DFT results

Formula	Theory	Remark	Ea for step descent by hopping (initial state at the upper step edge) [eV]	Energy barrier for an adatom at the upper step edge to descend by exchange with a step-edge atom [eV]
single Al adatom at a B-type step on Al(111) with Co in every other edge site	RPBE	the same calculation in r2SCAN+rVV10 missed its lab check on barriers; the adatom is metastable, as it's lower once it enters or rearranges the surface; the clean slab's structure differs between functionals; the added element's arrangement is assumed	0.011	0.027